formula & case & method & remark & result \\
\hline
the aqueous cleavage of the Ge-O bond of Ge(OH)3-OGe(OH)3 (a cluster model of GeO2) by H2PO4⁻ & 3 further explicit waters, etchant at 1 mol/L, associative path & PBE0-D3(BJ)/SMD//B3LYP-D4 & this method missed its lab check & Gibbs free energy of the reactant complex relative to the separated reactants at 25 °C -22.8 kJ mol⁻¹; free energy of the Ge–O bond-forming transition state TS1 relative to the isolated reactants at 25 °C 5.0 kJ mol⁻¹; ΔG(INT1, adduct) at 25 °C relative to separated reactants -8.8 kJ mol⁻¹; G(TS2) − G(separated reactants) for H transfer at 25 °C 20.4 kJ mol⁻¹; Gibbs free energy of the second intermediate (adduct) relative to the separated reactants at 25 °C 17.2 kJ mol⁻¹; Gibbs free energy of the product complex relative to the separated reactants at 25 °C -11.2 kJ mol⁻¹ \\
the aqueous cleavage of the Si-O bond of Si(OH)3-OSi(OH)3 (a cluster model of SiO2) by HF2⁻ & 3 further explicit waters, etchant at 1 mol/L, associative path & ωB97M-V/SMD//B3LYP-D4 & this method missed its lab check & Gibbs free energy of the reactant complex relative to the separated reactants at 25 °C -8.2 kJ mol⁻¹; first transition-state free energy with respect to infinitely separated reactants (silicon–fluorine bond formation and hydrogen transfer, 25 °C) 38.7 kJ mol⁻¹; ΔG(INT1, adduct) at 25 °C relative to separated reactants 20.2 kJ mol⁻¹; G(TS2) − G(separated reactants) for H transfer at 25 °C 27.2 kJ mol⁻¹; Gibbs free energy of the second intermediate (adduct) relative to the separated reactants at 25 °C 26.2 kJ mol⁻¹; G(TS3, Si-O breaking) − ΣG(isolated reactants) at 25 °C 32.6 kJ mol⁻¹ \\
cleavage of the Si–N bond by aqueous F⁻ in the Si(CH3)2(NH2)-NHSiH3 cluster model of SiCN & explicit solvation by 3 further H2O, 1 mol dm⁻³ etchant, by an associative mechanism & ωB97M-V/SMD//B3LYP-D4 & this method missed its lab check & Gibbs free energy of the reactant complex relative to the separated reactants at 25 °C 22.8 kJ mol⁻¹; free energy of the Si–F bond-forming transition state TS1 relative to the isolated reactants at 25 °C 87.1 kJ mol⁻¹; Gibbs energy of the addition intermediate at 25 °C measured from the isolated reactants 79.7 kJ mol⁻¹; relative Gibbs energy of TS2 (Si-N cleavage and H transfer, 25 °C, separated reactants = 0) 97.5 kJ mol⁻¹; Gibbs free energy of the product complex relative to the separated reactants at 25 °C 54.0 kJ mol⁻¹ \\
Si–N bond rupture upon H2SO4 attack on the silicon nitride model compound Si(NH2)2F-NHSiH3 in aqueous media & 3 additional explicit water molecules, 1 M preassociated etchant, associative pathway & PBE0-D3(BJ)/SMD//B3LYP-D4 & this method missed its lab check & Gibbs free energy of the reactant complex relative to the separated reactants at 25 °C -16.6 kJ mol⁻¹; free energy of the Si–O bond-forming transition state TS1 relative to the isolated reactants at 25 °C -5.2 kJ mol⁻¹; ΔG(INT1, adduct) at 25 °C relative to separated reactants -31.9 kJ mol⁻¹; Gibbs free energy of the second intermediate (adduct) relative to the separated reactants at 25 °C -48.3 kJ mol⁻¹; ΔG(separated reactants → adduct IM3) at 25 °C -84.8 kJ mol⁻¹; TS4 Gibbs free energy w.r.t. reactants at infinite separation (Si–O bond making, 25 °C) -51.9 kJ mol⁻¹ \\
oxidation of the Si-Si linkage in SiH2(OH)-Si(OH)3 (a molecular model of silicon) in aqueous media with H2O2 as the oxidant & 3 extra explicit H2O, [etchant] = 1 M, multistep oxidation pathway & ωB97M-V/C-PCM//B3LYP-D4 & this method missed its lab check & Gibbs free energy of the reactant complex relative to the separated reactants at 25 °C 10.7 kJ mol⁻¹; Gibbs energy of the addition intermediate at 25 °C measured from the isolated reactants 82.3 kJ mol⁻¹; Gibbs free energy change from the separate reactants to transition state 2 (Si–O bond formation, Si–Si and O–O bond rupture, H transfer) at 25 °C 86.0 kJ mol⁻¹; Gibbs free energy of the product complex relative to the separated reactants at 25 °C -584.0 kJ mol⁻¹ \\
neutral hydrolysis of the Zr–N bond of Zr(OH)3-NHZr(OH)3 (a model cluster for the oxidized zirconium nitride surface) in water & +3 explicit H2O, pure H2O, hydrolysis & PBE0-D3(BJ)/SMD//B3LYP-D4 & this method missed its lab check; includes the metal's uptake of water; the metal may hold too few waters; forms with a further bridge, which can be much lower, were left out & Gibbs free energy of the reactant complex relative to the separated reactants at 25 °C -113.9 kJ mol⁻¹; Gibbs free energy of the product complex relative to the separated reactants at 25 °C -163.5 kJ mol⁻¹ \\
Si–Cl bond-breaking reaction of SiCl2(OH)-Cl with water in the aqueous phase & microsolvated by 3 additional waters, in pure water, associative channel & PBE0-D3(BJ)/SMD//B3LYP-D4 & this method missed its lab check & Gibbs free energy of the reactant complex relative to the separated reactants at 25 °C 3.0 kJ mol⁻¹; free energy of the Si–O bond-forming transition state TS1 relative to the isolated reactants at 25 °C 39.1 kJ mol⁻¹; ΔG(INT1, adduct) at 25 °C relative to separated reactants 18.2 kJ mol⁻¹; Gibbs free energy of the second intermediate (adduct) relative to the separated reactants at 25 °C 4.1 kJ mol⁻¹; G(TS3, Si-Cl breaking) − ΣG(isolated reactants) at 25 °C 5.7 kJ mol⁻¹; Gibbs free energy of the product complex relative to the separated reactants at 25 °C -41.2 kJ mol⁻¹ \\
the aqueous cleavage of the In-O bond of In(OH)2(H2O)-OGa(OH)2(H2O) (a cluster model of an oxide of In, Ga, Zn or Sn, such as IGZO or ITO) by H3PO4 & 3 further explicit waters, etchant at 1 mol/L, a path on which the metal first binds the new group & ωB97M-V/SMD//B3LYP-D4 & this method missed its lab check; includes the metal's uptake of water; the metal may hold too few waters; forms with a further bridge, which can be much lower, were left out & Gibbs free energy of the reactant complex relative to the separated reactants at 25 °C -84.2 kJ mol⁻¹; free energy of the In–O bond-forming transition state TS1 relative to the isolated reactants at 25 °C -49.5 kJ mol⁻¹; G(first intermediate) − G(separated reactants) at 25 °C (intermediate with the bond intact and a new non-water group on the metal) -67.4 kJ mol⁻¹; ΔG‡ of TS2 (2 H transfers) measured from the separated reactants at 25 °C -62.0 kJ mol⁻¹; G_rel of intermediate 2 after coordination of a new non-water ligand to the metal and before bond cleavage (25 °C, reference: separated reactants) -93.9 kJ mol⁻¹; G(TS3, In-O breaking) − ΣG(isolated reactants) at 25 °C -45.2 kJ mol⁻¹ \\